* α-quartz silicon dioxide [P3221], nearest-neighbor H_i–Zr_Si pair, charge 0, spin 1/2, about C1 symmetry, nucleus: O with 2 Si at 1.61 to 1.62 Å, 3.47 Å from the atom with the most spin: HSE06 hybrid DFT (remark: this charge is never the stable one) isotropic hyperfine parameter a for ¹⁷O -47.4 MHz, A_dip(¹⁷O) (A∥ = A_iso + 2A_dip) -2.06 MHz, oxygen-17 quadrupole coupling constant (QCC) -5.48 MHz, η_EFG 0.18, ∫(ρ↑ − ρ↓) dV over the atom's Voronoi cell 0.043 electrons, s contribution to the site's PAW-sphere spin magnetisation 0.005 electrons
* m-hafnium dioxide, nearest-neighbor V_O–Ti_Hf pair, charge 0, spin 1, on the O site with 3 Hf at a mean 2.08 Å, about C1 symmetry, nucleus: O with 4 Hf at 2.10 to 2.30 Å, 6.01 Å from the atom with the most spin: HSE06 hybrid DFT isotropic hyperfine parameter a for ¹⁷O -5.62 MHz, A_dip(¹⁷O) (A∥ = A_iso + 2A_dip) -0.59 MHz, oxygen-17 quadrupole coupling constant (QCC) -1.03 MHz, η_EFG 0.54, ∫(ρ↑ − ρ↓) dV over the atom's Voronoi cell 0.008 electrons, s contribution to the site's PAW-sphere spin magnetisation 0.001 electrons
* θ-aluminium oxide, V_Al center, charge 0, spin 3/2, on the Al site with 4 O at a mean 1.77 Å, about C2 symmetry, nucleus: O with 3 Al at 1.80 to 1.93 Å, 3.06 Å from the atom with the most spin, mean of 2 alike: r2SCAN on HSE06 geometries (remark: the ground state is unsure; in a test radical the isotropic part was over 25% off the all-electron value) isotropic hyperfine parameter a for ¹⁷O -23.9 MHz, A_dip(¹⁷O) (A∥ = A_iso + 2A_dip) -25.2 MHz